First-principles data

Within r2SCAN with HSE06 band edges, a Zr antisite on the La site in La2Zr2O7 (C2/m, No. 12) (remark: further charges may be stable) is found to have a (1+/0) charge transition level above the VBM of 4.85 eV and a (1+/0) charge transition level below the CBM of 0.79 eV. Within r2SCAN with HSE06 band edges, a F dopant on an O site in CaBi4O9 (P2/c, No. 13) (Wyckoff position 4g (0.27, 0.05, 0.95)) (remark: further charges may be stable) is found to have a (1+/1−) charge transition level above the VBM of 1.28 eV and a (1+/1−) charge transition level below the CBM of 0.91 eV. Within r2SCAN+rVV10 with HSE06 band edges, the H interstitial in ordered CdTe0.75Se0.25 (R3m, No. 160) is found to have a (1+/1−) charge transition level above the VBM of 0.97 eV and a (1+/1−) charge transition level below the CBM of 0.22 eV. Within HSE06 hybrid DFT, a C dopant on an As site in CdInAsS (R3m, No. 160) is found to have a (0/1−) charge transition level above the VBM of 0.04 eV and a (0/1−) charge transition level below the CBM of 0.88 eV. A F dopant on a S site in SrY2S4 (Pnma, No. 62) (crystallographic site 4c, frac. coords. [0.48, 0.25, 0.28]) was studied in HSE06 hybrid DFT, where its (1+/0) charge transition level above the VBM equals 2.73 eV and its (1+/0) charge transition level below the CBM equals 0.03 eV. F on O's site next to a vacancy of Y in cubic Y2O3 (Ia-3) was studied in HSE06 hybrid DFT (remark: the host may rearrange around F_O–v_Y(+2); the host may rearrange around F_O–v_Y(+1)), where its (2+/1+) charge transition level above the VBM equals 0.70 eV and its (2+/1+) charge transition level below the CBM equals 4.95 eV. The K vacancy in KNaS (Pnma, No. 62) was studied in r2SCAN with HSE06 band edges (remark: further charges may be stable), where its (0/1−) charge transition level above the VBM equals 0.93 eV and its (0/1−) charge transition level below the CBM equals 2.68 eV. A Tb dopant on a Sr site in Sr3W2O9 (C2/c, No. 15) (site multiplicity 4, Wyckoff letter e, coordinates 0 0.24 0.25) was studied in HSE06 hybrid DFT (remark: further charges may be stable; 4f levels left out), where its (1+/0) charge transition level above the VBM equals 3.77 eV and its (1+/0) charge transition level below the CBM equals 0.53 eV. Within r2SCAN with HSE06 band edges, the Ti vacancy in PbTiO3 (C2/c, No. 15) (site multiplicity 4, Wyckoff letter e, coordinates 0 0.7 0.25) is found to have a (2−/4−) charge transition level above the VBM of 1.45 eV and a (2−/4−) charge transition level below the CBM of 2.40 eV. Within HSE06 hybrid DFT, O on P's site in Ca5P8 (C2/m) (site 4i at 0.28 0 0.74) is found to have a (1+/1−) charge transition level above the VBM of 1.43 eV and a (1+/1−) charge transition level below the CBM of 0.45 eV. The Tm vacancy in LaTmO3 (Pnma, No. 62) was studied in HSE06 hybrid DFT (remark: further charges may be stable; 4f levels left out), where its (3+/2+) charge transition level above the VBM equals 0.53 eV, its (3+/2+) charge transition level below the CBM equals 5.92 eV, its (2+/1+) charge transition level above the VBM equals 0.76 eV, its (2+/1+) charge transition level below the CBM equals 5.69 eV, its (1+/3−) charge transition level above the VBM equals 1.37 eV and its (1+/3−) charge transition level below the CBM equals 5.08 eV. Interstitial Br in Y3O4Br (Cmcm, No. 63) was studied in r2SCAN with HSE06 band edges, where its (0/1−) charge transition level above the VBM equals 2.40 eV and its (0/1−) charge transition level below the CBM equals 3.37 eV. The As vacancy in ordered ZnSiSb0.5As1.5 (C2, No. 5) (crystallographic site 4c, frac. coords. [0.25, 0.27, 0.74]) was studied in r2SCAN with HSE06 band edges (remark: further charges may be stable), where its (1+/1−) charge transition level above the VBM equals 0.43 eV, its (1+/1−) charge transition level below the CBM equals 0.95 eV, its (1−/2−) charge transition level above the VBM equals 1.03 eV and its (1−/2−) charge transition level below the CBM equals 0.35 eV. The H interstitial in Ca4AsPO (I4mm, No. 107) was studied in HSE06 hybrid DFT, where its (1+/1−) charge transition level above the VBM equals 1.18 eV and its (1+/1−) charge transition level below the CBM equals 0.85 eV. Within HSE06 hybrid DFT, a vanadium dopant on a Zn site in ZnWO3F2 (Cmcm, No. 63) is found to have a (3+/2+) charge transition level above the VBM of 1.14 eV, a (3+/2+) charge transition level below the CBM of 3.90 eV, a (2+/1+) charge transition level above the VBM of 2.30 eV, a (2+/1+) charge transition level below the CBM of 2.74 eV, a (1+/0) charge transition level above the VBM of 4.09 eV and a (1+/0) charge transition level below the CBM of 0.95 eV. A Pb dopant on a Bi site in La4Bi2S9 (Pnma, No. 62) (crystallographic site 4c, frac. coords. [0.43, 0.25, 0.44]) was studied in r2SCAN+rVV10 with HSE06 band edges (remark: further charges may be stable), where its (1+/1−) charge transition level above the VBM equals 0.27 eV and its (1+/1−) charge transition level below the CBM equals 1.44 eV.